Simulation summary

* CaAu2GaAl [I-4m2, No. 119]: PET-OMAD-S (machine-learned potential) (remark: without LO-TO splitting) top zone-centre optical mode 256 cm⁻¹
* TiVWSi6 [Fmm2, No. 42]: PBEsol elastic Debye temperature θ_D 666.5 K
* GeSnS2Se2 [Cm, No. 8]: HSE06+D3(BJ) computed smallest direct gap 1.368 eV, directionally averaged hole effective mass (harmonic mean) 0.490 m_e
* Ba2SrO3 [Immm, No. 71]: DD-r2SCANH computed smallest direct gap 4.626 eV
* Sr3CaO4 [Pm-3m], +0.5% uniaxial strain along [001]: HSE06 computed E_gap 4.83 eV
* YFeSi2 [C2/m, No. 12]: r²SCAN lattice parameter a 6.722 Å, unit-cell edge length b 3.873 Å, unit-cell parameter c 5.460 Å, theoretical density 5.144 g/cc, average nearest-neighbor distance 2.470 Å, mean separation ⟨d⟩ between yttrium and its 20 closest neighbors 3.357 Å
* MgAl2TiO6 [R-3]: HSE06 computed smallest direct gap 5.192 eV
* InGa2BP4 [Pm, No. 6]: MACE-MPA-0 (machine-learned potential) formation energy per atom -0.14 eV/atom